Calculated properties

Ga₂Pt₂Ca, (100)-oriented film, ≈8-Å-thick layer with the outermost Ca substituted by Ba, indices in the ordered crystal's lattice basis | vdW-DF3-opt2 | DOS within ~0.2 eV of E_F: 0.494 states/eV per atom
Zn₄Mg₂SeTe₅ (space group P3m1, No. 156), neutral zinc on the tellurium site (site 5 of 5), 36 atoms per supercell | r²SCAN | mean outward relaxation of the nearest neighbours around the defect: -0.060 Å | largest displacement magnitude among host-lattice atoms: 0.073 Å
Ag₂H₂F₅ (space group Immm, No. 71), (100) facet, film thickness 5.3 Å | HSE06 | theoretical electronic band gap: 0.0 eV
Al₂InAs₃ (space group Cc, No. 9), (010) facet, film thickness 18.5 Å | AM05 | E_vac − E_VBM: 5.0 eV
AlCuAg₂ (space group C2/m, No. 12) | r²SCAN | theoretical electronic band gap: 0.0 eV
GeSi₆ (space group R3̄m, No. 166), aluminum substitutional on germanium, 1 out of 8 | HSE06 | theoretical energy gap between occupied and unoccupied states: 0.000 eV
Ru₂WNbTa₂ (space group Cmmm, No. 65), (100) facet, film thickness 8.9 Å | PET-OMAD-S (machine-learned potential) | γ_surf: 2.7 J/m^2
CaP₄ (space group P2₁/c, No. 14), (010) facet, film thickness 7.7 Å | HSE06 | average nearest-neighbor distance: 2.260 Å | film thickness measured between the outermost atomic centers: 6.003 Å | min. internuclear distance: 2.001 Å
Ga₈P₂As₄BiSb (space group I4̄2m, No. 121) | GFN1-xTB (tight binding) | Hill-averaged shear modulus G_H: 25.28 GPa | E_Hill: 65.77 GPa | Γ-point frequency of the computational cell's topmost phonon branch: 291.9 cm^-1 | energy relative to the composition-weighted average of Ga₄PAs₂Sb and Ga₄PAs₂Bi in their P4̄m2 forms: -2.167 meV atom⁻¹ | Poisson's ratio (Voigt–Reuss–Hill average): 0.301 | polycrystalline longitudinal elastic wave velocity v_l: 4.189 km/s
Sc₄Y (space group I4/mmm, No. 139) | rMS-RPBEl (remark: doubtful: it includes the strain energy of another functional's geometry) | formation energy: 0.1 eV/atom
Ba2CaPt7B2 (space group C2/m), neutral Pt-on-Ba antisite, 36-atom cell | HSE06 | DOS within ~0.4 eV of E_F: 0.234 states/eV per atom
SnCuAu₂Te₄ (space group I4̄2m, No. 121), neutral gold on the tin site, supercell size: 32 atoms, reference: pure elements | r²SCAN (remark: doubtful: it includes the strain energy of another functional's geometry) | ΔE_f: 0.7 eV
AuNi (space group P4/nmm, No. 129), (001) facet, film thickness 13.9 Å | PBEsol | work function Φ: 5.1 eV
ordered Mg₁.₅Zn₀.₅Au (space group P4/mmm, No. 123), mercury substitutional on gold, 1 out of 16 | r²SCAN+SOC (remark: doubtful: it includes the strain energy of another functional's geometry) | ΔE_sub: 0.8 eV
SnSi₂Ge₃ (space group P6₃mc, No. 186), neutral silicon on the germanium site (next to 3 Si and 1 Sn), supercell size: 36 atoms, reference: pure elements | BEEF-vdW (remark: doubtful: it includes the strain energy of another functional's geometry) | ΔE_f: 0.0 eV
Al₄PAsSb₂ (space group P3m1, No. 156), (112̄0) facet, film thickness 4.1 Å | optB88-vdW | E_vac − E_VBM: 5.5 eV